DFT results

Crystal & Symmetry & System & Functional & Result \\
\hline
MnCo & Pm-3m & +1.2% biaxial strain in the (110) plane & HSE06 hybrid DFT & electronic DOS in a window of about ±0.2 eV centered on the Fermi energy 0.483 states/eV per atom; spin polarisation in the vicinity of the Fermi level -50.51 %; largest single-site spin moment (m_max) 3.975 Bohr magnetons \\
GaZr4C2S & No. 187 & - & revTPSS & electronic DOS in a window of about ±0.2 eV centered on the Fermi energy 0.270 states/eV per atom \\
RhTi2 & No. 227 & - & DFT (PBEsol) & electronic DOS in a window of about ±0.2 eV centered on the Fermi energy 1.788 states/eV per atom \\
AlInS2 & No. 12 & - & DFT-LDA & electronic DOS in a window of about ±0.2 eV centered on the Fermi energy 0.072 states/eV per atom \\
Zn2Au2Ba & No. 139 & - & HSE12s & electronic DOS in a window of about ±0.2 eV centered on the Fermi energy 0.414 states/eV per atom \\
Ga2Cr & No. 191 & - & OFR2 & electronic DOS in a window of about ±0.2 eV centered on the Fermi energy 0.514 states/eV per atom; mean magnitude of the group velocity on the Fermi surface 4.554 10⁵ m/s; spin polarisation in the vicinity of the Fermi level 28.38 %; largest single-site spin moment (m_max) 3.089 Bohr magnetons \\
layered MoLiO2 & No. 166 & - & HSE06 hybrid DFT & electronic DOS in a window of about ±0.2 eV centered on the Fermi energy 0.183 states/eV per atom; mean magnitude of the group velocity on the Fermi surface 8.351 10⁵ m/s \\
MgGa2ZnBa & No. 119 & in the BaZnGa2Al lattice & DFT (PBEsol) & electronic DOS in a window of about ±0.2 eV centered on the Fermi energy 0.446 states/eV per atom; direction-averaged Drude plasma frequency 4.853 eV; intraband plasma frequency ωp (E ∥ ab) 4.593 eV; Drude plasma frequency for light polarized along c 5.337 eV; direction-averaged resistivity scaling figure of merit (ρ0λ) 15.29 10⁻¹⁶ Ω m²; in-plane ρ0 × λ (⊥ c) 16.15 10⁻¹⁶ Ω m² \\
YZnNiPb2 & I-4m2 & - & HSE06 hybrid DFT & electronic DOS in a window of about ±0.2 eV centered on the Fermi energy 0.212 states/eV per atom \\
Bi2Au2CaBa & No. 164 & in the BaCaAu2Sb2 lattice & mTASK & electronic DOS in a window of about ±0.2 eV centered on the Fermi energy 0.032 states/eV per atom \\
SnGaYZn & No. 47 & - & HSE06 hybrid DFT & electronic DOS in a window of about ±0.2 eV centered on the Fermi energy 0.406 states/eV per atom \\
TiPt2S3Se3 & P3m1 & -4.5% biaxial strain in the (0001) plane, other dimensions held & r2SCAN+D3(BJ) & electronic DOS in a window of about ±0.2 eV centered on the Fermi energy 0.113 states/eV per atom; strain-induced change in total energy 56.39 meV/atom; mean in-plane normal stress in the tension-positive convention -10.45 GPa \\
MnIrCaSi2 & No. 119 & - & HSE03 & electronic DOS in a window of about ±0.2 eV centered on the Fermi energy 0.366 states/eV per atom; spin polarisation in the vicinity of the Fermi level 14.22 %; largest single-site spin moment (m_max) 3.795 Bohr magnetons \\
Al3PtTi2 & No. 166 & - & r2SCAN meta-GGA & electronic DOS in a window of about ±0.2 eV centered on the Fermi energy 0.842 states/eV per atom \\
GaInZr4 & No. 12 & - & AM05 & electronic DOS in a window of about ±0.2 eV centered on the Fermi energy 0.770 states/eV per atom \\
L12 InNi3 & - & +1% uniaxial deformation along [110] & r2SCAN+rVV10 & electronic DOS in a window of about ±0.2 eV centered on the Fermi energy 0.686 states/eV per atom; mean magnitude of the group velocity on the Fermi surface 2.967 10⁵ m/s; spin polarisation in the vicinity of the Fermi level -64.10 %; largest single-site spin moment (m_max) 0.359 Bohr magnetons; strain-induced change in total energy 0.795 meV/atom; uniaxial stress (+ tensile, − compressive) 2.010 GPa \\